DFT results

Crystal; Space group; Case; Method; Result
orthorhombic strontium orthogermanate; Pnma, No. 62; -; r²SCAN; mean atomic volume 14.9 Å³ per atom
stannite-type AZTS; -; -; r²SCAN; "shear modulus G 18 GPa; E-modulus 49 GPa"
SrY3Ge4; Pmmn; -; r²SCAN; bulk modulus B 64 GPa
Tl2Ce4O11; P21/c; -; r²SCAN; "shear modulus G 50 GPa; E-modulus 134 GPa"
Ca2FeScO6; P21/c; -; r2SCAN+U; mean atomic volume 11.2 Å³ per atom
monoclinic zinc monouranate; P2_1/c, No. 14; Li_Zn center; r2SCAN, against HSE06's band edges; "position of the defect's donor level below E_CBM 3.02 eV; acceptor ionization energy ΔEA from the valence band edge 0.57 eV; depth ΔE of the deepest defect level from the closer of Ec and Ev 0.57 eV"
Ca2YPt2; R-3; -; r²SCAN; bulk modulus B 59 GPa
tetragonal AcP2Ru2; I4/mmm, No. 139; -; r²SCAN; net magnetic moment μ 0.00 μB per atom
ZnSBr2; P2; -; r²SCAN; "density ρ 3.14 g/cm^3; E_compound − E_competing phases 12 meV per atom; cohesive energy 2.53 eV per atom"
monoclinic C4Hf3U; C2/m, No. 12; -; r²SCAN; formation enthalpy -0.85 eV per atom
rhombohedral As4CaGeNaSn3; R3m, No. 160; -; r2SCAN+rVV10; bulk modulus B 47 GPa
monoclinic CdHgO14Ta3Tl3; C2/c, No. 15; -; DD-RSH-CAM with spin-orbit coupling; offset of the lowest direct gap above the band gap calculated with DD-RSH-CAM 0.00 eV
tetragonal CaGdPt2; P4/mmm, No. 123; -; r²SCAN; mean atomic volume 21.5 Å³ per atom
tetragonal triberyllium diphosphide; P-4m2, No. 115; -; r²SCAN; mean atomic volume 13.1 Å³ per atom
Zr2Rh2N; P-3m1; -; r²SCAN; "shear modulus G 64 GPa; E-modulus 173 GPa"
orthorhombic thorium monosilicide; Cmcm, No. 63; -; r2SCAN+rVV10; net magnetic moment μ 0.00 μB per atom